Computed values

* monoclinic zirconia, substitutional titanium on the zirconium site (Ti(Zr)), charge +1, spin 1/2, about C1 symmetry, nucleus: Zr with 7 O at 2.04 to 2.26 Å, 2.26 Å from the atom with the most spin: PBEsol on HSE06 geometries (remark: hardly checked against measurements for such a metal; a lower, rearranged state exists; the isotropic part is numerically unsure by about 3 MHz; the isotropic part lacks core polarization) isotropic ⁹¹Zr hyperfine coupling a 5.77 MHz